formula & symmetry & system & functional & remark & result \\
\hline
rhombohedral K$_{5}$TlBi$_{4}$S$_{10}$ & R$\bar{3}$m, #166 & - & r²SCAN+rVV10 & - & compression modulus 45 GPa \\
NdCuO2 & R-3m & - & optB86b-vdW & - & E$_{f}$ -2.4 eV atom⁻¹ \\
tetragonal Pb$_{12}$Ti$_{11}$TcO$_{36}$ & P4mm, #99 & - & r2SCAN & - & site magnetic moment (max.) 1.49 Bohr magnetons; magnetization 0.00 T; energy advantage of parallel spin alignment over the best alternative arrangement -6 meV per magnetic atom \\
orthorhombic Sc$_{2}$Ni$_{2}$In & Cmmm, #65 & - & r2SCAN & - & total magnetic moment per atom 0.0 μ_B/atom \\
Cs2Ge2SiO7 & C2 & - & r²SCAN+rVV10 & - & calculated band gap 3.9 eV \\
BaAg2TiS4 & I222 & (100) surface & r²SCAN+rVV10 & - & surface energy γ 0.4 J/m2 \\
monoclinic HgCdAs$_{4}$O$_{12}$ & C2/m, #12 & (0 1 1) slab & band alignment in G0W0 (on r²SCAN's bands) & about 0.3 eV less on a face of like energy & IP (G0W0) 9.22 eV; EA (G0W0, most stable surface) 5.59 eV \\
trigonal Zn$_{2}$Al & P$\bar{3}$m1, #164 & (01$\bar{1}$2) slab & r2SCAN & - & surface energy γ 0.8 J/m2 \\
tetragonal Li$_{4}$ZnGa$_{2}$SnO$_{8}$ & P4$_{3}$2$_{1}$2, #96 & - & r²SCAN+rVV10 & - & E$_{f}$ -2.1 eV atom⁻¹ \\
hexagonal GdHS & P$\bar{6}$m2, #187 & - & HSE06 & - & calculated smallest valence-to-conduction band separation at the same k-point 3.18 eV; calculated fundamental gap including spin–orbit effects 2.49 eV \\
orthorhombic CdSnSe$_{2}$ & Pnma, #62 & - & PBEsol & - & average volume per atom 27 Å³/atom \\
monoclinic NaCa$_{12}$Sn$_{4}$SbTe$_{18}$ & Cm, #8 & - & r2SCAN & - & density ρ 4.81 g/cm3; ΔE vs. competing phases 18 meV/atom; cohesive energy 3.68 eV atom⁻¹ \\